* 4H-CSi, vanadium substitutional on silicon neighboring interstitial carbon, 4H polytype, charge +3, on the Si site with 4 C at 1.88 to 1.89 Å, atom: V with 5 C at 1.85 to 2.10 Å and 3 Si at 2.45 to 2.55 Å, part of the defect: HSE06 ΔSCF on r2SCAN geometries (remark: such values missed their lab check, which had only other elements) core-level V 2p binding-energy shift (relative to vanadium (V, which isn't a vacancy) on Si's site at charge +1) -0.09 eV